{"formula": "α-cristobalite SiO2(101) with 4.9 single silanols per nm²", "case": "reaction O-AlCl2* + H2 → O-AlHCl* + HCl (co-reactant's ligand exchange; following O-H* + AlCl3 → O-AlCl2* + HCl; the grafted Al is bonded to one O and one OH of the surface), 1.63 nm² cell", "xc": "r²SCAN+rVV10", "remark": "not checked against measurements", "adsorption energy prior to reaction (negative values indicate binding) [eV]": -0.09, "E_rxn (non-interacting reactants to non-interacting products) [eV]": 1.68, "reaction energy ΔE from non-interacting reactants to adsorbed products, desorption not included [eV]": 1.29, "energy of desorption of the volatile reaction product [eV]": 0.39}